DFT results

Zn3Sc2O6 in R3m, rhombohedral
functional: DFT (LDA)
hole mass (harmonic mean over directions): 0.990 m_e

VPt in Pm-3m, cubic, on the lattice of VRu
functional: OFR2
calculated band gap: 0.00 eV

TaTiSiC3 in P3m1, trigonal
functional: DFT-PBEsol
volume: 12.4 Å³ per atom

VGa in Cmcm, +0.75% biaxial strain in the (001) plane
functional: DFT-HSE06
volume: 14.0 Å³ per atom

MoP2 in C2/m, monoclinic, at 6 GPa
functional: DFT-HSE06
remark: without LO-TO splitting
top optical phonon: 536 cm⁻¹

HfWGaC in P-3m1
functional: AM05
density of states within about 0.2 eV of the Fermi level: 0.344 states/eV per atom

Y2AlInO6 in Cm, monoclinic
functional: DFT-r2SCAN
mean electronic relative permittivity: 3.791
long-wavelength refractive index (mean over directions): 1.947

Ag2ZnSiS4 in I-4
functional: MS-PBEl
hole mass (harmonic mean over directions): 1.011 m_e

antifluorite Ca2Ge
functional: optB86b-vdW
remark: without LO-TO splitting
top optical phonon: 191 cm⁻¹

COS in R3m, at 3 GPa
functional: rVV10
volume: 16.7 Å³ per atom

Cd3HgO4 in Pm-3m, cubic
functional: PET-MAD-S 1.6 (machine-learned potential)
remark: without LO-TO splitting
top optical phonon: 386 cm⁻¹

HfPd2Si in P6_3/mmc, hexagonal, on the lattice of HfPd2Al
functional: DFT (LDA)
density of states within about 0.2 eV of the Fermi level: 0.631 states/eV per atom

Ga3AlSb2As2 in Pmm2, orthorhombic
functional: r2SCAN+D3(BJ)
remark: doubtful: it includes the strain energy of another functional's geometry
energy of formation: -0.32 eV per atom

CaPdAu4 in F-43m
functional: DFT-PBEsol
Poisson's ratio (Hill average): 0.348
longitudinal speed of sound in a polycrystal: 3.664 km/s
transverse speed of sound in a polycrystal: 1.770 km/s
elastic Debye temperature: 222.8 K

CaAcGaO4 in I4mm, tetragonal, on the lattice of SrAcGaO4
functional: DFT-HSE06
calculated band gap: 4.83 eV

LuHfTaO6 in P4_2nm, tetragonal
functional: DFT-r2SCAN
volume: 12.7 Å³ per atom